When Li₂Mg₂AlP₃ [Imm2, no. 44] is calculated with r²SCAN, the magnetization M is 0.0 μ_B/atom.
When CaThSc₂Si₂ [P4/nmm, no. 129] is calculated with r²SCAN (remark: the magnetic order is undecided), the magnetization M is 0.0 μ_B/atom.
When InTiSBr₅ [Pc, no. 7] is calculated with r2SCAN+rVV10, the magnetization M is 0.0 μ_B/atom.
We ran r2SCAN+rVV10 on HfBeBi [Cmcm, no. 63] and found that its magnetization M is 0.0 μ_B/atom.
We ran PBE on KW₂P₃ [P6₃/mmc, no. 194] and found that its magnetization M is 0.0 μ_B/atom.
When GaAlWO₆ [P4₂nm, no. 102] is calculated with r2SCAN+rVV10, the magnetization M is 0.0 μ_B/atom.
When ZnSb2O6 [P-31m] is calculated with r²SCAN, the magnetization M is 0.0 μ_B/atom.
We ran PBE on CsCuNiSe₂ [I4̄m2, no. 119] and found that its magnetization M is 0.0 μ_B/atom.
We ran r²SCAN on HfPdAg [I4mm, no. 107] and found that its magnetization M is 0.0 μ_B/atom.
We ran r2SCAN+U on 2H-BaNiO₃ [P6₃/mmc, no. 194] and found that its magnetization M is 0.0 μ_B/atom.
When SmScPd [P6̄2m, no. 189] is calculated with r²SCAN (remark: 4f moments left out), the magnetization M is 0.1 μ_B/atom.
When CuAlSnTe₄ [I4̄, no. 82] is calculated with r2SCAN+rVV10, the magnetization M is 0.0 μ_B/atom.
When Cs₂LiVO₄ [Cmc2₁, no. 36] is calculated with r²SCAN, the magnetization M is 0.0 μ_B/atom.
When Li₃OCl [Pm3̄m, no. 221] is calculated with r²SCAN, the magnetization M is 0.0 μ_B/atom.
When Mg₃Au [P6₃/mmc, no. 194] is calculated with r²SCAN, the magnetization M is 0.0 μ_B/atom.
When MoRe₂Se₄ [P1̄, no. 2] is calculated with r2SCAN+rVV10, the magnetization M is 0.0 μ_B/atom.
We ran r2SCAN+rVV10 on PbYCuS3 [Pnma] and found that its magnetization M is 0.0 μ_B/atom.
When SmPaO₄ [I4₁/amd, no. 141] is calculated with r²SCAN (remark: 4f moments left out), the magnetization M is 0.0 μ_B/atom.
When NaAlGe2O6 [R3] is calculated with r²SCAN, the magnetization M is 0.0 μ_B/atom.
When LaPdSbO₆ [P312, no. 149] is calculated with r2SCAN+rVV10, the magnetization M is 0.0 μ_B/atom.
We ran r²SCAN on Ni₃Sb₂Se₂ [C2/m, no. 12] and found that its magnetization M is 0.0 μ_B/atom.
When Mg2Ni2Al [I4/mmm] is calculated with r²SCAN, the magnetization M is 0.0 μ_B/atom.
We ran r²SCAN on ThIr2Si2 [I4/mmm] and found that its magnetization M is 0.0 μ_B/atom.
When LiBaAs [P6̄m2, no. 187] is calculated with r2SCAN+rVV10, the magnetization M is 0.0 μ_B/atom.
We ran r2SCAN+rVV10 on half-Heusler MgPtSb [F4̄3m, no. 216] and found that its magnetization M is 0.0 μ_B/atom.
When NbS2Br2 [P-1] is calculated with r2SCAN+rVV10, the magnetization M is 0.0 μ_B/atom.
We ran r²SCAN on TbOs2Si2 [I4/mmm] (remark: 4f moments left out) and found that its magnetization M is 0.0 μ_B/atom.
We ran r2SCAN+rVV10 on BaAlSiH [P3m1] and found that its magnetization M is 0.0 μ_B/atom.
When BaSrCu₄O₄ [I4̄m2, no. 119] is calculated with r²SCAN, the magnetization M is 0.0 μ_B/atom.
We ran r²SCAN on CuS₂ [Pnnm, no. 58] and found that its magnetization M is 0.0 μ_B/atom.
When normal spinel MgIn₂S₄ is calculated with r2SCAN+rVV10, the magnetization M is 0.0 μ_B/atom.
We ran r2SCAN+rVV10 on Pb₃Mg₄TiO₁₂ [P1, no. 1] and found that its magnetization M is 0.0 μ_B/atom.